{"compound": "NbSe2 (niobium(IV) selenide)", "space_group": "R-3m", "method": "r²SCAN+rVV10", "wavelength (dip in reflectance) [nm]": 470, "reflectance (dip in reflectance) [%]": 20}